DFT results

| Compound | System | Method | Remark | Initial-state In 1s core-level shift (CLS) from the mean In binding energy in the defect-free film [eV] | In 1s binding energy shift without final-state effects, relative to the same atom in the absence of the defect [eV] |
|---|---|---|---|---|---|
| a-InGaZnO4 model prepared by cooling at 270 K/ps | In atom (bonded to 5 O; to 6 O without the defect; 2.62 Å from the defect) at an O vacancy (charge +2; the missing O was bonded to 1 In, 1 Ga and 1 Zn; nearest metals In at 2.6 Å, Zn at 2.7 Å, Zn at 2.8 Å, Ga at 2.9 Å and In at 3.1 Å) | r²SCAN | not checked against measurements; a learned potential made the glass; includes a lasting rearrangement of the glass; without the cell's charged background, about 0.2 eV higher per unit of positive charge; with the core hole its sign may differ | 0.07 | 0.44 |